crystal & symmetry & system & method & lowest zone-center optical phonon frequency (negative if imaginary) [cm⁻¹] \\
\hline
Au$_5$Cu$_4$ & I4/mmm & - & PBEsol & 52.81 \\
Ge$_2$IrSr & R-3m & +0.75% biaxial strain in the (0001) plane & PBEsol & 70.62 \\